Simulation summary

tetragonal CrIr2Ni (space group I-4m2) / DFT-PBEsol / computed band gap E_g: 0.00 eV